Simulation summary

RPBE on rescaled r2SCAN geometries run on Ru2Al3 [I4/mmm, No. 139], unsupported nanowire of diameter 0.77 nm with its axis along [110], made, 15-atom Al9Ru6 repeat unit, axial transport at 300 K (remark: not checked against measurements) finished: ballistic conductance for a Fermi level shift of -0.2 eV = 5.05 G₀, ballistic conductance for a Fermi level shift of -0.1 eV = 4.98 G₀, ballistic conductance for a Fermi level shift of +0.1 eV = 5.82 G₀, ballistic conductance for a Fermi level shift of +0.2 eV = 5.62 G₀
PBEsol on rescaled r2SCAN geometries run on ZrSi2 [Cmcm], free-standing 0.93 nm diameter [001] nanowire, 15 atoms per repeat, as Zr5Si10, 300 K, current along the wire (remark: not checked against measurements; partly reconstructed from the ideal cut; very sensitive to the Fermi level) finished: Sharvin conductance = 2.21 G₀, Sharvin conductance per unit area = 0.254 ×10¹⁵ S/m², ballistic G/A as a fraction of the bulk value = 0.674, conductivity relative to bulk at the same constant relaxation time = 0.439, G↑/(G↑ + G↓) in the ballistic limit (↑ = majority spin) = 51 %
r²SCAN run on TiAl [P4/mmm], free-standing 1.14 nm diameter [110] nanowire, indices of the four-atom cell, 18 atoms per repeat, as Al9Ti9, 300 K, current along the wire (remark: not checked against measurements; magnetic here, unlike the bulk, perhaps spuriously; another spin state competes) finished: Sharvin conductance = 4.24 G₀, Sharvin conductance per unit area = 0.320 ×10¹⁵ S/m², ballistic G/A as a fraction of the bulk value = 0.380, conductivity relative to bulk at the same constant relaxation time = 0.273, G↑/(G↑ + G↓) in the ballistic limit (↑ = majority spin) = 53 %
r²SCAN run on titanium disilicide (TiSi2) [Cmcm, No. 63], unsupported nanowire of diameter 1.36 nm with its axis along [100], made, 36-atom Ti12Si24 repeat unit, axial transport at 300 K (remark: not checked against measurements; magnetic here, unlike the bulk, perhaps spuriously; functionals differ widely on its moments; its moments gain little, and may vanish with more k-points) finished: ballistic conductance for a Fermi level shift of -0.2 eV = 8.35 G₀, ballistic conductance for a Fermi level shift of -0.1 eV = 8.82 G₀, ballistic conductance for a Fermi level shift of +0.1 eV = 7.15 G₀, ballistic conductance for a Fermi level shift of +0.2 eV = 6.37 G₀
RPBE on rescaled r2SCAN geometries run on purple plague (AuAl2) [Fm-3m, No. 225], unsupported nanowire of diameter 1.49 nm with its axis along [110], made, 41-atom Al27Au14 repeat unit, axial transport at 300 K (remark: not checked against measurements; partly reconstructed from the ideal cut) finished: ballistic conductance for a Fermi level shift of -0.2 eV = 11.3 G₀, ballistic conductance for a Fermi level shift of -0.1 eV = 10.3 G₀, ballistic conductance for a Fermi level shift of +0.1 eV = 13.4 G₀, ballistic conductance for a Fermi level shift of +0.2 eV = 12.8 G₀
r²SCAN run on NiAl [Pm-3m], free-standing 1.92 nm diameter [111] nanowire, 122 atoms per repeat, as Al61Ni61, 300 K, current along the wire (remark: not checked against measurements) finished: ballistic conductance for a Fermi level shift of -0.2 eV = 26.9 G₀, ballistic conductance for a Fermi level shift of -0.1 eV = 23.7 G₀, ballistic conductance for a Fermi level shift of +0.1 eV = 28.1 G₀, ballistic conductance for a Fermi level shift of +0.2 eV = 29.7 G₀
RPBE on rescaled r2SCAN geometries run on Pt2Al3 [P-3m1, No. 164], unsupported nanowire of diameter 0.76 nm with its axis along [2-1-10], made, 12-atom Al7Pt5 repeat unit, axial transport at 300 K (remark: not checked against measurements) finished: ballistic conductance for a Fermi level shift of -0.2 eV = 2.92 G₀, ballistic conductance for a Fermi level shift of -0.1 eV = 2.26 G₀, ballistic conductance for a Fermi level shift of +0.1 eV = 4.80 G₀, ballistic conductance for a Fermi level shift of +0.2 eV = 4.42 G₀
RPBE on rescaled r2SCAN geometries run on tantalum nitride (TaN) [Fm-3m, No. 225], unsupported nanowire of diameter 0.43 nm with its axis along [100], made, 6-atom Ta3N3 repeat unit, axial transport at 300 K (remark: not checked against measurements) finished: ballistic conductance for a Fermi level shift of -0.2 eV = 2.94 G₀, ballistic conductance for a Fermi level shift of -0.1 eV = 2.96 G₀, ballistic conductance for a Fermi level shift of +0.1 eV = 2.01 G₀, ballistic conductance for a Fermi level shift of +0.2 eV = 2.00 G₀
r²SCAN run on tantalum carbide (TaC) [Fm-3m, No. 225], unsupported nanowire of diameter 0.42 nm with its axis along [110], made, 4-atom Ta2C2 repeat unit, axial transport at 300 K (remark: not checked against measurements; magnetic here, unlike the bulk, perhaps spuriously) finished: ballistic conductance for a Fermi level shift of -0.2 eV = 1.03 G₀, ballistic conductance for a Fermi level shift of -0.1 eV = 0.359 G₀, ballistic conductance for a Fermi level shift of +0.1 eV = 0.391 G₀, ballistic conductance for a Fermi level shift of +0.2 eV = 0.968 G₀
r²SCAN run on dinickel silicide (Ni2Si) [Pnma, No. 62], unsupported nanowire of diameter 1.05 nm with its axis along [010], made, 30-atom Ni20Si10 repeat unit, axial transport at 300 K (remark: not checked against measurements; magnetic here, unlike the bulk, perhaps spuriously; functionals differ widely on its moments; its moments gain little, and may vanish with more k-points) finished: Sharvin conductance = 5.98 G₀, Sharvin conductance per unit area = 0.536 ×10¹⁵ S/m², ballistic G/A as a fraction of the bulk value = 0.824, conductivity relative to bulk at the same constant relaxation time = 0.636, G↑/(G↑ + G↓) in the ballistic limit (↑ = majority spin) = 43 %
PBEsol on rescaled r2SCAN geometries run on HfSi2 [Cmcm], free-standing 0.92 nm diameter [100] nanowire, 15 atoms per repeat, as Hf5Si10, 300 K, current along the wire (remark: not checked against measurements; partly reconstructed from the ideal cut; its moments gain little, and may vanish with more k-points) finished: ballistic conductance for a Fermi level shift of -0.2 eV = 4.48 G₀, ballistic conductance for a Fermi level shift of -0.1 eV = 2.85 G₀, ballistic conductance for a Fermi level shift of +0.1 eV = 3.03 G₀, ballistic conductance for a Fermi level shift of +0.2 eV = 2.75 G₀